First-principles data

When monoclinic ScSb<sub>2</sub>S<sub>4</sub>Br in C2/m is calculated with DFT-PBEsol, the orientationally averaged electronic relative permittivity ε<sub>r</sub>,∞ is 10.55 and the polarization-averaged long-wavelength refractive index is 3.248.
We ran DFT-r2SCAN on monoclinic Cs<sub>3</sub>RbCu<sub>2</sub>P<sub>2</sub> in Pm (remark: doubtful) and found that its orientationally averaged electronic relative permittivity ε<sub>r</sub>,∞ is 6.091 and its polarization-averaged long-wavelength refractive index is 2.468.